Computed values

cubic Pt [Fm-3m], unsupported (111) film with a thickness of 0.68 nm, made, 3 atomic layers, with 7.5 N atoms/nm² adsorbed in an ordered layer on the top face; GGA-PBEsol (remark: the adsorbed layer is unstable against desorbing as molecules); z(N) − z(highest film atom) 1.06 Å; smallest N adatom–Pt nearest-neighbour separation 1.93 Å